| compound | symmetry | case | theory | remark | result |
|---|---|---|---|---|---|
| RbNaAl2(CN2)4 | P21212 | - | Boltzmann equation in r2SCAN | - | wave-like tunneling fraction of the lattice thermal conductivity at 300 K calculated with r2SCAN 37 %; κL,max/κL,min at 300 K (r2SCAN, BTE) 1.50; smallest eigenvalue of the κL tensor at 300 K (r2SCAN-BTE) 1.54 W/(m K); mode-averaged phonon linewidth normalized by frequency at 300 K with the r2SCAN meta-GGA 3.4 %; directionally averaged lattice thermal conductivity κL at 300 K from the r2SCAN phonon BTE 1.97 W/(m K) |
| MgNi4H5 | I4/m | - | r2SCAN | - | ρ 6.47 g/cm^3; decomposition energy (negative if stable) 62 meV per atom; cohesive energy 3.26 eV per atom; DOS at the Fermi level 0.26 per eV per atom |
| nickel niobate | No. 136 | - | HSE06, on the structure from r2SCAN+U | - | electronic dielectric constant 5.49 |
| GaPa3N6 | No. 36 | - | r2SCANh | - | electronic dielectric constant 8.48; lowest Γ-point optical vibrational wavenumber 72 cm⁻¹; max. Gamma-point phonon frequency (incl. LO/TO splitting) 738 cm⁻¹ |
| Sm2Au9Al3 | No. 15 | (1 1 -1) slab | r2SCAN | - | surface formation energy 1.14 J/m2 |
| PaB4 | No. 127 | - | r2SCAN | - | bulk elastic modulus 226 GPa |
| TaTe5 | No. 63 | (0 1 0) slab | r2SCAN+rVV10 | - | surface formation energy 0.15 J/m2 |
| Mo2CF2 | P-3m1 | temperature: 300 | Boltzmann equation in r2SCAN+D4 | - | mean fractional phonon linewidth ⟨Γ/ω⟩ at T = 300 K from vdW-corrected r²SCAN 1.9 %; coherence fraction κC/(κP + κC) at 300 K from r2SCAN BTE calculations 1.46 % |
| GaSi4As | P63mc | (0001) surface | r2SCAN+rVV10 | may be polar | surface formation energy 1.28 J/m2 |
| Zn2SnSiN4 | No. 31 | - | HSE06 | - | κL along a at 300 K (HSE06, BTE) 41.56 W/(m K); κL along b at 300 K (BTE, HSE06) 34.42 W/(m K); phonon thermal conductivity along c at 300 K from Boltzmann transport calculations with the HSE06 hybrid functional 43.23 W/(m K); cutoff MFP giving half of the total lattice thermal conductivity at 300 K by the BTE with the HSE06 hybrid functional 386.8 nm; directionally averaged lattice thermal conductivity κL of the isotopically pure crystal at 300 K from the HSE06 phonon BTE 43.15 W/(m K); 4ph share of the total scattering rate of heat-carrying phonons at 300 K (HSE06 phonon BTE) 4.0 % |
| Ni3Ge | P63/mmc | (10-10) surface, no spin | r2SCAN | - | work function Φ 4.63 eV |
| NbNF | No. 123 | - | r2SCAN | - | lowest plasma energy Ep over electric-field directions 3.18 eV; median-to-maximum ratio of the plasma frequencies along the three principal axes 1; α_sol (flat surface) 39 %; luminous transmittance in daylight (10 nm film) 84 %; Q_LSP (−ε′/ε″) at 633 nm 2.99; reflectance at 633 nm 56 % |
| Zn9Ga4Te11 | No. 8 | - | r2SCAN | - | rigidity modulus 25 GPa; tensile modulus 63 GPa |
| Tb12P3Se10 | No. 146 | wavelength: 555, thickness: 200 | r2SCAN, from the optical spectrum | - | Drude plasma frequency 3.26 eV |
| Gd2MnIrB4 | No. 11 | - | r2SCAN+rVV10 | - | formation energy -0.61 eV per atom |
| gallium nitride | - | - | HSE06 with spin-orbit coupling where it matters, at 300 K | - | density of states effective mass of holes calculated with the HSE06 hybrid functional 2.07 m₀ |
| Zn2SnON2 | I-4m2 | - | r2SCAN | - | bulk elastic modulus 151 GPa |
| Hf2Te3 | No. 160 | - | r2SCAN+rVV10, from the Fermi surface | - | average unscreened plasma frequency 1.57 eV |
| CoRuSiP | No. 31 | - | r2SCAN | - | bulk elastic modulus 222 GPa |
| NaSc3S4 | P63mc | - | r2SCAN+rVV10 | - | spectral width of the hyperbolic region 0.26 eV; CIE 1976 a,b chroma 23; color coordinate L* 45; color coordinate a* 23; yellowness (b*) 4; lowest plasma energy Ep over electric-field directions 1.12 eV |
| zinc-blende beryllium oxide | - | - | DD-r2SCANH | - | Eg^dir − Eg (DD-r2SCANH) 0.91 eV |
| Mn3Co2Ni | No. 164 | (10-13) slab | r2SCAN | - | surface formation energy 2.50 J/m2 |
| MgCd2S3 | Cmc21 | - | HSE06 | - | theoretical bandgap 2.94 eV |
| AgBiO2 | No. 166 | - | HSE06 | - | theoretical bandgap 1.86 eV |
| NiPtO2 | No. 47 | temperature: 300 | Boltzmann equation in PET-MAD, on a structure that the potential relaxed and DFT didn't | - | average κL at 300 K (MLIP, BTE) 119.16 W/(m K); lattice thermal conductivity (LTC) along the highest-LTC direction, MLFF-based BTE, 300 K 143.15 W/(m K); smallest principal value of the MLIP-based BTE lattice thermal conductivity tensor at 300 K 92.51 W/(m K); MLIP-based Boltzmann-transport lattice thermal conductivity anisotropy (highest/lowest direction) at 300 K 1.55; direction-averaged LTC in the isotopically pure limit at 300 K (MLP-based phonon BTE) 129.19 W/(m K); MLIP-BTE average phonon linewidth normalized by frequency at 300 K 0.33 % |
| Mg3VS4 | R-3m | - | HSE06 | - | theoretical minimum vertical gap between the valence and conduction bands 3.16 eV |
| RbMoSbO6 | No. 46 | - | r2SCAN | - | net spin moment 0.00 μB per atom |
| Mg4Cu4InSn3 | No. 215 | - | r2SCAN | - | variation of reflectance R with polarisation at 633 nm 0 points; color coordinate difference a* − b* 70 |
| Zr3Ta2O11 | No. 5 | - | HSE06 | - | theoretical bandgap 4.36 eV |
| D019 Fe3Sn | - | (11-20) slab | r2SCAN | - | surface formation energy 1.44 J/m2 |
| BiSb3O6 | No. 4 | gap: HSE06, wavelength: 193, period: 100, width: 30, height: 150 | an index that was given by hand | with an index that was given by hand | polarization extinction ratio (PER) of the wire grid at 193 nm 49.9 dB; transmittance of the wire-grid polariser at a wavelength of 193 nm 27 %; film refractive index at 193 nm 2.24; film extinction coefficient at 193 nm 1.19 |
| MgMnO2 | No. 166 | temperature: 300, grain: 20, mass of: Mn, mass: 24.3 | Boltzmann equation in the hybrid HSE06, with Mn's mass set to 24.3 | without scattering by spins | BTE-calculated LTC along the b axis at 300 K using the HSE06 hybrid functional with one element assigned a different mass 20.10 W/(m K); lattice thermal conductivity along the c axis at 300 K (BTE, HSE06) with the atomic mass of one element altered 20.76 W/(m K); average lattice thermal conductivity at 300 K for a grain size of 20 nm (BTE, HSE06, atomic mass of one element changed) 10.38 W/(m K) |